Simulation summary

* HfSnPt2Se8 (P2/m), +1.2% uniaxial strain along [100]: TASK calculated band gap 0.69 eV
* Nb6Pt3CuNi2 (C2/m, monoclinic), at 20 GPa: DFT-PBEsol volume 13.9 Å3/atom